DFT results

SiMe3(OH) adsorbed on amorphous SiO2 with 4.1 OH per nm² (adsorbed as the whole molecule, 0.69 per square nanometre) was studied in r2SCAN+rVV10 (remark: one small patch, and a learned potential made the glass; the surface is metastable, as it has a lower form), where its shortest donor-H-to-acceptor distance in O-H···O hydrogen bonds from the surface equals 1.60 angstrom, its largest Si-O bond length change upon adsorption equals 0.026 angstrom, its largest O-H bond length change upon adsorption equals 0.013 angstrom and its largest Si-C bond length change upon adsorption equals -0.010 angstrom.